compound  symmetry  case  method  hole eff. mass (directional harmonic avg.) [m₀]
MgZn3O4  P3m1  +1.6% uniaxial strain along [1-100]  WC  0.681
SnSiC₂  P3m1, trigonal  -  PW91  0.535